Computed values

Formula  Symmetry  System  Method  Remark  Result
PdTe2Br6  P-1  at 6 GPa  rVV10  -  maximum first-shell bond length around tellurium 2.594 angstrom; change in cell volume -18.02 %
AlPb2TaO6  I4/m  at 6 GPa  DFT-HSE06  -  cell volume per atom 11.7 Å3/atom
ordered Hf0.75Zr0.25O2  No. 115  -  DFT-PBEsol  doubtful  static dielectric constant κ 60.3
MgGa2Te4  C2  -  revTPSS  -  ΔE relative to the I-42m configuration -20.38 meV/atom
ordered LaRhSi0.5Ge0.5N  No. 74  -  DFT-PBEsol  -  cell volume per atom 16.5 Å3/atom
MgZnPbTiO6  R3  on the lattice of MgZnPbMnO6  r²SCAN+rVV10  doubtful  electron effective mass m* 0.54 m_e
Mn5Ru  No. 189  -  DFT-r2SCAN  -  cell volume per atom 11.0 Å3/atom
Au5Zn3  P4/mmm  +1.5% biaxial strain in the (001) plane  PET-MAD-S 1.6 (machine-learned potential)  -  cell volume per atom 16.4 Å3/atom
Fe5Ni7  No. 65  -  DFT-HSE06  -  net magnetic moment μ 1.75 Bohr magnetons per atom
Ti3Ga3Al2  No. 47  -  mBEEF  -  heat of formation -0.49 eV/atom
C24H15F6O8PS8  No. 2  -  PBEsol+D3(BJ)  doubtful: the gap is so narrow that the bands may be crossed or inverted  calculated bandgap energy 0.06 eV
Zn2Al  No. 15  -  DFT-r2SCAN  -  avg. NN distance at the Zn site (12 neighbors) 2.841 angstrom